First-principles data

Formula, Space group, System, Method, Remark, Result
hexagonal boron nitride, -, "-1.5% biaxial strain parallel to (0001), zero out-of-plane strain", rev-vdW-DF2, -, ⟨d_NN⟩ 1.427 Å; minimum first-shell distance around N 1.427 Å; maximum distance from N to its first-shell neighbors 1.427 Å
β-Zn2V2O7, C2/m, +3% biaxial strain in the (010) plane, PBE+U, doubtful, hole effective mass m_h* harmonically averaged over directions 2.824 mₑ